DFT results

Ca4PdZn in P4/mmm, tetragonal by r2SCAN -> density of states N(E) averaged over approximately EF ± 0.2 eV 0.669 states/eV per atom, ħω_p (directional average) 3.884 eV, in-plane Drude plasma frequency 3.589 eV, intraband plasma energy for polarisation parallel to the c axis 4.414 eV, product of resistivity and electron mean free path, averaged over directions 19.96 10⁻¹⁶ Ω m², ρλ figure of merit for basal-plane transport 21.94 10⁻¹⁶ Ω m²
Pt2Se3Te in P3m1, -2% uniaxial strain along [1-100] by LDA -> density of states N(E) averaged over approximately EF ± 0.2 eV 0.308 states/eV per atom
TaZrCrRu in P4mm, tetragonal by BEEF-vdW -> density of states N(E) averaged over approximately EF ± 0.2 eV 0.674 states/eV per atom, Fermi velocity averaged over the Fermi surface 4.029 10⁵ m/s, spin polarization near EF -28.15 %, largest atomic spin magnetic moment 0.753 μB
MgVFe4 in F-43m, cubic by PBEsol+SOC (remark: doubtful) -> density of states N(E) averaged over approximately EF ± 0.2 eV 0.728 states/eV per atom, largest atomic spin magnetic moment 2.003 μB, largest absolute orbital contribution to an atom's magnetic moment 0.047 μB
La3In2 in Immm by PBEsol -> density of states N(E) averaged over approximately EF ± 0.2 eV 0.876 states/eV per atom, GH 21.58 GPa, Hill Young's modulus EH 56.16 GPa, ħω_p (directional average) 2.807 eV, product of resistivity and electron mean free path, averaged over directions 21.84 10⁻¹⁶ Ω m², Poisson's ratio (Hill) 0.301
AgCuSb2 in Amm2, orthorhombic by r2SCAN -> density of states N(E) averaged over approximately EF ± 0.2 eV 0.366 states/eV per atom, Fermi velocity averaged over the Fermi surface 7.494 10⁵ m/s, ħω_p (directional average) 5.963 eV, product of resistivity and electron mean free path, averaged over directions 13.93 10⁻¹⁶ Ω m²
TiIr7 in Fm-3m, cubic, under biaxial strain of +2% in the (001) plane by r2SCAN+SOC -> density of states N(E) averaged over approximately EF ± 0.2 eV 0.659 states/eV per atom, E(ε) − E(0) 20.62 meV atom⁻¹, avg. in-plane stress (+ = tension) 11.18 GPa
V2MoRu in P4/mmm, tetragonal by LAK -> density of states N(E) averaged over approximately EF ± 0.2 eV 0.382 states/eV per atom, Fermi velocity averaged over the Fermi surface 4.986 10⁵ m/s
Nb5VSn2 in P-4m2, tetragonal by TM -> density of states N(E) averaged over approximately EF ± 0.2 eV 1.491 states/eV per atom
TiAuSi2 in P4/mmm by r2SCAN -> density of states N(E) averaged over approximately EF ± 0.2 eV 0.498 states/eV per atom, Fermi velocity averaged over the Fermi surface 4.479 10⁵ m/s, ħω_p (directional average) 5.270 eV, in-plane Drude plasma frequency 4.992 eV, intraband plasma energy for polarisation parallel to the c axis 5.788 eV, product of resistivity and electron mean free path, averaged over directions 11.26 10⁻¹⁶ Ω m²
ordered Zr0.2Ti0.8C in I4/m, tetragonal, at the lattice parameters of TaTi4C5 by MS-PBEl -> density of states N(E) averaged over approximately EF ± 0.2 eV 0.130 states/eV per atom
HfSnSe2Te2 in P-3m1 by HSE06 -> density of states N(E) averaged over approximately EF ± 0.2 eV 0.170 states/eV per atom
Er2BiN2 in I4/mmm, tetragonal, at the lattice parameters of Er2BiO2 by PBEsol -> density of states N(E) averaged over approximately EF ± 0.2 eV 2.639 states/eV per atom, spin polarization near EF -64.83 %, largest atomic spin magnetic moment 2.764 μB
TaAuCuZn in F-43m, cubic by HSEsol -> density of states N(E) averaged over approximately EF ± 0.2 eV 0.364 states/eV per atom, Fermi velocity averaged over the Fermi surface 5.670 10⁵ m/s
Ba2IrCu in R3m, +1.5% biaxial strain in the (0001) plane by r2SCAN -> density of states N(E) averaged over approximately EF ± 0.2 eV 0.479 states/eV per atom, Fermi velocity averaged over the Fermi surface 2.666 10⁵ m/s, E(ε) − E(0) 4.550 meV atom⁻¹, avg. in-plane stress (+ = tension) 1.337 GPa
HfTaSi in Fmmm, orthorhombic by HSE12 -> density of states N(E) averaged over approximately EF ± 0.2 eV 0.411 states/eV per atom
Mg2Pd3Sb in P-3m1, +1.2% biaxial strain in the (0001) plane by OFR2 -> density of states N(E) averaged over approximately EF ± 0.2 eV 0.348 states/eV per atom, avg. in-plane stress (+ = tension) 2.583 GPa
CaPd2Ge2 in I4/mmm, tetragonal by r2SCAN -> density of states N(E) averaged over approximately EF ± 0.2 eV 0.498 states/eV per atom, ħω_p (directional average) 5.452 eV, in-plane Drude plasma frequency 5.278 eV, intraband plasma energy for polarisation parallel to the c axis 5.786 eV, product of resistivity and electron mean free path, averaged over directions 11.12 10⁻¹⁶ Ω m², ρλ figure of merit for basal-plane transport 10.88 10⁻¹⁶ Ω m²
La3AuCu2 in P4/mmm, tetragonal, at the lattice parameters of La3AuZn2 by r2SCAN (remark: doubtful) -> density of states N(E) averaged over approximately EF ± 0.2 eV 0.773 states/eV per atom
ScZnIn2 in P4/mmm, tetragonal by rMS-RPBEl -> density of states N(E) averaged over approximately EF ± 0.2 eV 0.319 states/eV per atom, Fermi velocity averaged over the Fermi surface 8.264 10⁵ m/s
Ga2AlAsBi2 in P3m1, trigonal by TM -> density of states N(E) averaged over approximately EF ± 0.2 eV 0.077 states/eV per atom
Y2PtCu in Amm2, orthorhombic, at the lattice parameters of La2PtCu by HSE06 -> density of states N(E) averaged over approximately EF ± 0.2 eV 0.576 states/eV per atom, Fermi velocity averaged over the Fermi surface 4.167 10⁵ m/s
WPd2 in Immm, +1% biaxial strain in the (001) plane by AM05 -> density of states N(E) averaged over approximately EF ± 0.2 eV 0.573 states/eV per atom, Fermi velocity averaged over the Fermi surface 4.987 10⁵ m/s, E(ε) − E(0) 4.674 meV atom⁻¹, avg. in-plane stress (+ = tension) 5.235 GPa
Ti2Ag3 in C2/m, monoclinic by PBEsol -> density of states N(E) averaged over approximately EF ± 0.2 eV 0.966 states/eV per atom, spin polarization near EF 22.07 %, GH 41.21 GPa, Hill Young's modulus EH 111.3 GPa, largest atomic spin magnetic moment 0.859 μB, Poisson's ratio (Hill) 0.350
MoCoRh5Pb in Pmmm, orthorhombic by PBEsol -> density of states N(E) averaged over approximately EF ± 0.2 eV 0.795 states/eV per atom, GH 125.5 GPa, Hill Young's modulus EH 321.6 GPa, Poisson's ratio (Hill) 0.282, aggregate compressional wave velocity VP 5.684 km/s, S-wave velocity of the polycrystalline material 3.134 km/s
MgLa2 in C2/c, monoclinic by AM05 -> density of states N(E) averaged over approximately EF ± 0.2 eV 1.191 states/eV per atom
ZnRh2 in Fd-3m, cubic, at the lattice parameters of MgRh2 by OFR2 (remark: doubtful) -> density of states N(E) averaged over approximately EF ± 0.2 eV 1.170 states/eV per atom
Mg4AuCu in I422, tetragonal by r2SCAN -> density of states N(E) averaged over approximately EF ± 0.2 eV 0.324 states/eV per atom, ħω_p (directional average) 6.880 eV, in-plane Drude plasma frequency 7.086 eV, intraband plasma energy for polarisation parallel to the c axis 6.449 eV, product of resistivity and electron mean free path, averaged over directions 11.07 10⁻¹⁶ Ω m², ρλ figure of merit for basal-plane transport 10.64 10⁻¹⁶ Ω m²
LaNiP in I41md, tetragonal, at the lattice parameters of LaNiAs by r2SCAN -> density of states N(E) averaged over approximately EF ± 0.2 eV 0.450 states/eV per atom
Ba2Al4Si3Ge in P-4m2, tetragonal by PBEsol -> density of states N(E) averaged over approximately EF ± 0.2 eV 0.360 states/eV per atom
RuRh2Pt in I-4m2, tetragonal by LDA -> density of states N(E) averaged over approximately EF ± 0.2 eV 1.145 states/eV per atom, Fermi velocity averaged over the Fermi surface 4.602 10⁵ m/s
MnRhPtAl in F-43m, cubic, at the lattice parameters of MnCoPtAl by WC -> density of states N(E) averaged over approximately EF ± 0.2 eV 0.480 states/eV per atom, Fermi velocity averaged over the Fermi surface 4.442 10⁵ m/s, spin polarization near EF -18.61 %, largest atomic spin magnetic moment 3.550 μB